Calculated properties

HSE06 predicts that LiSr2PdH5 (P4/mmm) has a formation energy of -0.45 eV/atom.
r²SCAN+rVV10 predicts that BiLiO2 (P4mm) has a density of 7.34 g/cm³, an energy above competing phases of 83 meV/atom and a cohesive energy of 4.00 eV/atom.
HSE06 gives Zn2CuBa2Sb3 (P6_3/mmc) a density of 5.89 g/cm³ and an energy above competing phases of 21 meV/atom.
PBE predicts that GaZnSc2 (Fm-3m) has a volume of 18.8 Å³/atom.
r2SCAN gives MgMn2Ni3Si3 (Pnma) a lead of parallel spins with both orders on one structure of 18.2 meV per magnetic atom, a change of the lead of parallel spins for each 1% more volume of -7.15 meV per magnetic atom, an excess volume of parallel spins over the opposed order of -1.71 % and a size of the moments with parallel spins over that in the opposed order of 0.95.
r2SCAN gives AlRh6NaSi3 (P-6m2) a net magnetic moment of 0.00 μB/atom.
r²SCAN+rVV10 gives MgHgI2 (P-3m1) a net magnetic moment of 0.00 μB/atom.
DFT (HSE06) predicts that CdMnOF2 (I212121) (start: HSE06) has a band gap of the HSE06 run from which G0W0 starts of 2.31 eV.